Crystal & System & Method & Remark & Result \\
\hline
adsorbed CH2NH2 on the Mo–Si-terminated t-MoSi2(110) surface (t = tetragonal) & - & RPBE//rev-vdW-DF2 & the same calculation in rev-vdW-DF2 missed its lab check & E_form (ref. CH4(g), NH3(g), H2(g)) 1.23 eV \\
V_O near the a-Al2O3/a-SiO2 interface & 3.0 Å into the amorphous SiO2 from interface 2, at a site bonded to 2 Si, Fermi level at the VBM of amorphous Al2O3, against O2 molecules & HISS & one site in one model; not checked against measurements & ΔEf, charge state +1 2.95 eV; ΔEf, charge state 0 5.94 eV \\
CHOH on Cl/Rh(111) at an Cl precoverage of 6.0 atoms/nm² & 1.01 nm² cell & RPBE//rev-vdW-DF2 & the same calculation in rev-vdW-DF2 missed its lab check on clean surfaces & E_form (ref. CH4(g), H2O(g), H2(g)) 2.04 eV; change in adsorption energy relative to the clean surface (positive = weaker binding) 0.13 eV \\
V_O near the a-HfO2/a-In3GaZn2O8 interface & 1.2 Å into the amorphous HfO2 from interface 2, at a site bonded to 3 Hf, Fermi level at the VBM of amorphous In3GaZn2O8, against O2 molecules & HSE & one site in one model; the defect moves or rebonds away from this site; a lower structure may be missing; not checked against measurements & ΔEf, charge state +2 -2.61 eV \\
CH3C(CH3)NCHC/NiSi2(111) (Si-terminated) & - & rev-vdW-DF2 & this method missed its lab check & E_form (ref. CH4(g), NH3(g), H2(g)) 5.76 eV \\
a-InGaZnO (In:Ga:Zn = 4:2:3) with one O atom replaced by N & at an O site originally bonded to Ga at 1.85 Å, Zn at 1.87 Å, In at 2.14 Å, Fermi level at the conduction band minimum, against ½N2 and ½O2 & HSE & a learned potential made the glass; not checked against measurements, and a related check on crystals missed; one site in one model & ΔEf (charge +1) 5.43 eV; ΔEf (charge -1) 4.01 eV \\
NH2 on F/Ir(111) at an F precoverage of 13.6 atoms/nm² & 1.03 nm² cell & optB88-vdW//rev-vdW-DF2 & the same calculation in rev-vdW-DF2 missed its lab check on clean surfaces & reaction energy of formation from gaseous NH3 and gaseous H2 -1.21 eV; change in adsorption energy relative to the clean surface (positive = weaker binding) -0.74 eV \\
intact N2 molecule in the interstitial space of amorphous In–Ga–Zn oxide (In/Ga/Zn = 2/3/1) & at a site beside a void where it rests at charge 0 as an N2 molecule, with N bonded to In at 2.53 Å, and N bonded to no metal, Fermi level at the conduction band minimum, against N2 gas & HSE06 (relaxed in HSE06) & a learned potential made the glass; not checked against measurements; without dispersion; one site in one model & ΔEf (charge 0) 1.62 eV \\